Formula  Symmetry  Case  Method  Remark  Result
Ba2Ir3O8  C2/m  (110) surface, 16.7 Å film  SG4  -  E_vac − E_F 3.28 eV
La₂SeSTe₄  -  neutral vacant Se site in a sheet, 32-atom cell, chemical potentials of the pure elements  DFT-r2SCAN  doubtful  defect formation energy 4.14 eV
RuRh4  I4/m  (001) surface, 7.5 Å film  DFT-HSE06  -  DOS near E_F (about ±0.2 eV) 1.157 states/eV per atom
In₃Al₃P₂Sb₄  No. 1  neutral P on the Al site (site 1 of 3), 24-atom cell, chemical potentials of the pure elements  PET-MAD-S 1.6+D3(BJ) (machine-learned potential)  -  defect formation energy 2.26 eV